Calculated properties

Formula  Space group  Theory  Result
sodium tin phosphide (Na8SnP4)  Fd-3m  r²SCAN  n(Sn 5s) per atom summed over filled states 1.2; VBM-referenced center of mass of the occupied Sn 5s partial DOS -7.80 eV; n(Sn 5p) per atom summed over filled states 2.5; n(P 3p) per atom summed over filled states 4.5; VBM-referenced center of mass of the occupied P 3p partial DOS -1.07 eV
cesium thallium mercury selenide (CsTlHg2Se4)  I222  r2SCAN+rVV10  Se-site Vzz -36.3 ×10²¹ V/m²; ηQ(Se) 0.43
ordered Ba0.5Ca0.5Mg0.5Zn0.5  F-43m  r²SCAN  C_abs/V of a small sphere in water (400–700 nm) 32 μm²/μm³; C_abs/V of a small sphere in water (700–1350 nm) 7.9 μm²/μm³
strontium silver germanide (SrAg6Ge2)  P4/mmm  r²SCAN  electronic density of states at the Fermi level N(EF) 0.29 per eV per atom